[optB86b-vdW] TlAlPAs in P3m1, (11-20) surface, 6.2 Å slab (remark: doubtful: it includes the strain energy of another functional's geometry): γ_surf = 0.58 J m⁻²
[DFT-PBEsol] Nb2Cr2CN in P4mm, (110) surface, 4.3 Å slab: γ_surf = 2.25 J m⁻²
[DFT-PBE] orthorhombic lanthanum gallate in Pnma, (100) surface, 8.3 Å slab (remark: doubtful: it includes the strain energy of another functional's geometry): γ_surf = 0.95 J m⁻²
[MACE-MPA-0 (machine-learned potential)] Li2MnCoAs2 in P-4m2, (001) surface, 18.7 Å slab: γ_surf = 0.32 J m⁻²
[DFT-PBEsol] YNbO4 in P2/c, (001) surface, 7.9 Å film: γ_surf = 0.99 J m⁻²
[PET-MAD-S 1.6 (machine-learned potential)] copper antimony disulfide (CuSbS2) in Pmn21, (100) surface, 3.9 Å slab: γ_surf = 0.29 J m⁻²
[DFT (LDA)] lautite (CuAsS), (001) surface, 5.4 Å slab (remark: doubtful: it includes the strain energy of another functional's geometry): γ_surf = 1.11 J m⁻²
[DFT-PBEsol] InAlSb2 in I-42d, (110) surface, 6.7 Å slab: γ_surf = 0.56 J m⁻²